Calculated properties

Q: What does DD-r²SCAN give for a Be-on-Si substitution in β-SiC (total spin moment of 1 μB in the -1 charge state and 0 μB in the -2 charge state) (remark: from an extrapolated curve; such barriers missed their lab check, and real ones can be far lower)?
A: The classical hole-capture energy barrier from the crossing of the configuration-coordinate curves, initial charge -2 is 0.62 eV.

Task: estimate the r²SCAN result for the complex formed by a N vacancy and a Mn-on-Ga substitution in wurtzite GaN (spin state with total moment 4 μB for defect charge +1 and 5 μB for defect charge 0, metastable form of the defect at charge +1) (remark: from an extrapolated curve; such barriers missed their lab check, and real ones can be far lower).
Answer: classical hole-capture energy barrier from the crossing of the configuration-coordinate curves, initial charge 0 0.00 eV

Q: What does HSE give for Ga on Al's site next to a vacancy of N in wurtzite AlN (P63mc) (net spin 0 μB at charge -1 and 1 μB at charge -2, in a metastable form at charge -1) (remark: a lower electronic state was found; the carrier changes its orbital on the way; such barriers missed their lab check, and real ones can be far lower)?
A: The classical electron capture barrier at charge -1 from the configuration coordinate diagram is 0.07 eV and the Marcus activation energy for electron capture by the defect in charge state -1 is 0.05 eV.

Task: estimate the HSE result for a Si-on-Y substitution in cubic Y2O3 (Ia-3, #206) (Y site with O coordination number 6 and average bond distance 2.28 Å, supercell moment 1 μB for charge +2, 0 μB for charge +1) (remark: the carrier changes its orbital on the way; the host also self-traps holes; from an extrapolated curve; such barriers missed their lab check, and real ones can be far lower).
Answer: classical hole-capture energy barrier from the crossing of the configuration-coordinate curves, initial charge +1 0.05 eV

Task: estimate the DD-r²SCAN result for interstitial Mo in α-Al2O3 (total spin moment of 2 μB in the +4 charge state and 3 μB in the +3 charge state) (remark: the same atoms are lower as another defect; an unsure charge correction; from an extrapolated curve; such barriers missed their lab check, and real ones can be far lower).
Answer: classical hole-capture energy barrier from the crossing of the configuration-coordinate curves, initial charge +3 0.24 eV

Task: estimate the HISS result for the complex formed by a Sn substitutional and a N substitutional in diamond cubic Si (total spin moment of 0 μB in the +1 charge state and 1 μB in the 0 charge state) (remark: such barriers missed their lab check, and real ones can be far lower).
Answer: classical hole-capture energy barrier from the crossing of the configuration-coordinate curves, initial charge 0 0.67 eV and non-radiative hole-capture barrier by Marcus theory, starting from charge state 0 0.23 eV

Q: What does HSE give for an Ag-on-Hf substitution in ordered Hf0.5Zr0.5O2 (Pc, #7) (total spin moment of 0 μB in the -1 charge state and 1 μB in the -2 charge state) (remark: such barriers missed their lab check, and real ones can be far lower)?
A: The classical electron capture barrier at charge -1 from the configuration coordinate diagram is 1.45 eV and the Marcus activation energy for electron capture by the defect in charge state -1 is 1.79 eV.

Task: estimate the HSE result for Ca on Ga's site next to a vacancy of O in beta-Ga2O3 (C2/m) (on the O site with 3 Ga neighbours at a mean 1.91 Å and the Ga site with 6 O neighbours at a mean 2.00 Å, net spin 1 μB at charge +2 and 0 μB at charge +1, in a metastable form at charge +2) (remark: the host also self-traps holes; such barriers missed their lab check, and real ones can be far lower).
Answer: classical hole-capture energy barrier from the crossing of the configuration-coordinate curves, initial charge +1 0.17 eV

Q: What does HISS give for a P-on-O substitution in B4 ZnO (total spin moment of 0 μB in the +7 charge state and 1 μB in the +6 charge state) (remark: it has rearranged away from the named sites; the same atoms are lower as another defect; an unsure charge correction; one vibration describes it poorly; such barriers missed their lab check, and real ones can be far lower)?
A: The classical hole-capture energy barrier from the crossing of the configuration-coordinate curves, initial charge +6 is 0.09 eV.

Q: What does DD-r²SCAN give for a Fe-on-La substitution in A-type La2O3 (spin state with total moment 6 μB for defect charge +3 and 7 μB for defect charge +2, metastable form of the defect at charge +3) (remark: the same atoms are lower as another defect; may be a broken-symmetry spin state; the host also self-traps holes; such barriers missed their lab check, and real ones can be far lower)?
A: The classical hole-capture energy barrier from the crossing of the configuration-coordinate curves, initial charge +2 is 0.00 eV and the non-radiative hole-capture barrier by Marcus theory, starting from charge state +2 is 0.00 eV.

Q: What does DD-r²SCAN give for the complex formed by interstitial Cu and a La-on-Hf substitution in monoclinic HfO2 (total spin moment of 1 μB in the -1 charge state and 0 μB in the -2 charge state) (remark: one charge is never the lowest (negative U); from an extrapolated curve; such barriers missed their lab check, and real ones can be far lower)?
A: The classical electron capture barrier at charge -1 from the configuration coordinate diagram is 0.01 eV.

Task: estimate the DD-r²SCAN result for the complex formed by interstitial H and a Si substitutional in diamond-cubic Ge (total spin moment of 0 μB in the +1 charge state and 1 μB in the 0 charge state) (remark: one charge is never the lowest (negative U); from an extrapolated curve; such barriers missed their lab check, and real ones can be far lower).
Answer: classical electron capture barrier at charge +1 from the configuration coordinate diagram 0.15 eV, Marcus activation energy for electron capture by the defect in charge state +1 0.07 eV and non-radiative hole-capture barrier by Marcus theory, starting from charge state 0 1.85 eV

Task: estimate the DD-r²SCAN result for a Cu-on-B substitution in cubic BAs (F-43m, #216) (total spin moment of 2 μB in the 0 charge state and 1 μB in the -1 charge state) (remark: the spin is unsure; from an extrapolated curve; such barriers missed their lab check, and real ones can be far lower).
Answer: classical hole-capture energy barrier from the crossing of the configuration-coordinate curves, initial charge -1 0.49 eV

Task: estimate the HSE result for C on Si's site next to interstitial H in zinc-blende SiGe (F-43m) (an ordered alloy, net spin 1 μB at charge 0 and 0 μB at charge -1, in a metastable form at charge -1) (remark: the same atoms are lower as another defect; such barriers missed their lab check, and real ones can be far lower).
Answer: classical electron capture barrier at charge 0 from the configuration coordinate diagram 0.00 eV, Marcus activation energy for electron capture by the defect in charge state 0 0.00 eV and non-radiative hole-capture barrier by Marcus theory, starting from charge state -1 0.69 eV

Task: estimate the HSE result for a Re-on-Ti substitution in tetragonal SrTiO3 (I4/mcm, #140) (total spin moment of 2 μB in the +1 charge state and 3 μB in the 0 charge state) (remark: the carrier changes its orbital on the way; depends on the cell's size; may include a distortion of the host itself; from an extrapolated curve; such barriers missed their lab check, and real ones can be far lower).
Answer: classical hole-capture energy barrier from the crossing of the configuration-coordinate curves, initial charge 0 0.69 eV

Q: What does HISS give for a Ti-on-Ga substitution in zinc-blende GaSb (total spin moment of 1 μB in the 0 charge state and 2 μB in the -1 charge state) (remark: such barriers missed their lab check, and real ones can be far lower)?
A: The classical electron capture barrier at charge 0 from the configuration coordinate diagram is 1.29 eV, the Marcus activation energy for electron capture by the defect in charge state 0 is 1.19 eV and the non-radiative hole-capture barrier by Marcus theory, starting from charge state -1 is 0.48 eV.